First-principles data

Hf6N5 (C2/m) was studied in OFR2 (remark: doubtful: it includes the strain energy of another functional's geometry), where its formation energy equals -1.84 eV per atom. Within MACE-MPA-0+D3(BJ) (machine-learned potential), Mo3S2Se4 (Cm) (remark: without LO-TO splitting) is found to have a highest zone-center phonon frequency of 415 cm⁻¹. Within DFT (PBEsol), a (001)-oriented surface of alpha-Sr<sub>2</sub>CrO<sub>4</sub> (18.8 Å slab) is found to have a density of states within about 0.2 eV of the Fermi level of 0.395 states/eV per atom, a spin polarisation near the Fermi level of 91.13 % and a largest spin moment on one atom of 1.499 μB. Within DFT (r2SCAN), a neutral lanthanum vacancy defect (VLa) in SrLa<sub>2</sub>AlO (#123) (cell size N<sub>atoms</sub> = 30) is found to have a density of states within about 0.4 eV of the Fermi level of 0.506 states/eV per atom. The (100) surface of Y5Bi4Se (I4/m) (4.8 Å film) was studied in HISS (remark: doubtful: it includes the strain energy of another functional's geometry), where its surface energy equals 0.81 J/m². Within DFT (PBEsol), Ti substituting for Zr in Hf2Zr2Al3 (P6/mmm) (1 in 12) is found to have a substitution energy of 0.54 eV. Ta<sub>6</sub>VMo<sub>5</sub>C<sub>2</sub>N<sub>6</sub> (#8) (closely spaced impurity pair) was studied in rMS-RPBEl (remark: doubtful: it includes the strain energy of another functional's geometry), where its interaction energy of the pair (negative for attraction) equals -0.765 eV. An arsenic dopant on a nitrogen site (AsN) in beta-SrCN<sub>2</sub> (1/16 substitution) was studied in PET-OMat-S (machine-learned potential), where its substitution energy equals 2.97 eV. A tungsten dopant on a tin site (WSn) (5-fold site) in ZrSnS<sub>3</sub>Se (#1) (1/4 substitution) was studied in r²SCAN-L, where its density of states within about 0.4 eV of the Fermi level equals 0.180 states/eV per atom. Within WC, BaFeRhP<sub>2</sub> (#119) is found to have a density of states within about 0.4 eV of the Fermi level of 0.527 states/eV per atom. Au<sub>7</sub>Ag<sub>3</sub> (#12) was studied in DFT (r2SCAN), where its density equals 16.19 g/cm³, its mean distance to the nearest neighbour equals 2.885 Å and its mean distance from Ag to its 12 nearest neighbours equals 2.912 Å. A neutral copper vacancy defect (VCu) in AuCu<sub>2</sub>InS<sub>4</sub> (#121) (supercell size: 32 atoms, reference: pure elements) was studied in PET-OMAD-S (machine-learned potential), where its formation energy equals 1.54 eV. Within DFT (r2SCAN), a neutral tellurium-on-copper antisite defect (site 2 of 3) in WNbCu6Te8 (P-4m2) (32-atom supercell, referenced to the pure elements) is found to have a formation energy of 2.17 eV. Within DFT (r2SCAN), a gold dopant on a cobalt site (AuCo) in PtCoO<sub>2</sub> delafossite (1/7 substitution) is found to have a substitution energy of 6.09 eV. A molybdenum dopant on a vanadium site (Mo<sub>V</sub>) (site 2 of 3) in V<sub>5</sub>S<sub>8</sub> (#12) (1/10 substitution) was studied in vdW-DF2, where its density of states within about 0.4 eV of the Fermi level equals 0.638 states/eV per atom, its spin polarisation near the Fermi level equals 25.42 % and its largest spin moment on one atom equals 1.612 μB. GaSi<sub>2</sub>GeC<sub>3</sub>N (#6) was studied in rev-vdW-DF2, where its volume equals 11.2 Å³ per atom. Within DFT (PBEsol), a neutral interstitial boron atom (B<sub>i</sub>) in V<sub>15</sub>Ru (#221) (cell size N<sub>atoms</sub> = 32) is found to have a density of states within about 0.4 eV of the Fermi level of 1.251 states/eV per atom. A (10-11)-oriented film of VB<sub>2</sub> (approximately 8 Å thick, with Hf on the outermost V sites) was studied in hybrid DFT (HSE06), where its work function equals 3.69 eV. Ga<sub>3</sub>B<sub>2</sub>P<sub>3</sub>Sb<sub>2</sub> (#160) was studied in r²SCAN+SOC, where its density of states within about 0.4 eV of the Fermi level equals 0.111 states/eV per atom. Se substituting for O (next to 2 Al and 2 Mg) in MgAl2O4 (Cmcm) (1 in 40) was studied in DFT (LDA), where its calculated widest gap near the Fermi level equals 3.261 eV and its calculated gap between filled and empty levels equals 3.261 eV. A neutral tellurium vacancy defect (VTe) (4-fold site) in Sc<sub>3</sub>Te<sub>4</sub> (#55) (28-atom cell, Sc-rich growth conditions) was studied in DFT (LDA) (remark: doubtful: it includes the strain energy of another functional's geometry), where its formation energy equals 1.65 eV. A (100)-oriented surface of BaNd<sub>2</sub>CoO<sub>5</sub> (#71) (3.7 Å slab) was studied in PBEsol+U, where its electron affinity equals 2.53 eV. Within DFT (PBEsol), a (100)-oriented surface of AlSnS<sub>2</sub> (#140) (7.8 Å slab) is found to have a calculated band gap of 0.00 eV. Fe6Co3PtNi2 (P4/mmm) was studied in DFT (PBEsol), where its density of states within about 0.4 eV of the Fermi level equals 0.998 states/eV per atom, its spin polarisation near the Fermi level equals -52.97 % and its largest spin moment on one atom equals 2.766 μB. A (001)-oriented film of Au<sub>2</sub>SnBi (thickness ≈ 8 Å, indexed as {10-10} in the underlying hexagonal cell, In substituted for the outermost Bi) was studied in DFT (PBEsol), where its work function equals 4.08 eV. Ta5Fe (P4/mmm) was studied in SevenNet-l3i5 (machine-learned potential), where its formation energy equals -0.05 eV per atom. Within DFT (PBEsol), a niobium dopant on a vanadium site (Nb<sub>V</sub>) (12-fold site) in V<sub>5</sub>Sb<sub>4</sub> (#87) (1/15 substitution) is found to have a substitution energy of -0.26 eV. Ba2SrIn2As4 (C2/m) was studied in DFT (r2SCAN), where its formation energy equals -1.06 eV per atom. Within MS-PBEl, AsOF (P21) is found to have a calculated widest gap near the Fermi level of 3.962 eV and a calculated gap between filled and empty levels of 3.962 eV. Within PET-MAD-S 1.6+D3(BJ) (machine-learned potential), Sn2PtS5Se (Cm) is found to have a shear modulus (Hill average) of 25.98 GPa, a Young's modulus (Hill average) of 64.84 GPa and a Poisson's ratio (Hill average) of 0.248. YAgZrS<sub>4</sub> (#74) was studied in PET-OMat-S (machine-learned potential), where its shear modulus (Hill average) equals 22.90 GPa, its Young's modulus (Hill average) equals 61.16 GPa, its Poisson's ratio (Hill average) equals 0.335, its longitudinal speed of sound in a polycrystal equals 4.726 km/s, its transverse speed of sound in a polycrystal equals 2.352 km/s and its elastic Debye temperature equals 273.0 K. Within DFT (PBEsol), a cobalt dopant on an iron site (CoFe) in Zr<sub>3</sub>FeSi<sub>3</sub> (#12) (1/6 substitution) is found to have a density of states within about 0.4 eV of the Fermi level of 0.540 states/eV per atom.